Computed values

According to DFT (PBEsol), the (100) surface of ThSb2 [P4/nmm] (10.9 Å film) has a density of electronic states g(E) within roughly 0.2 eV on either side of the Fermi level of 0.538 states/eV per atom.
At the WC level, the (001) surface plane of Ir1 Si2 Ti1 [P2$_{1}$/m] (6.0 Å thick film) shows a density of electronic states g(E) within roughly 0.2 eV on either side of the Fermi level of 0.837 states/eV per atom.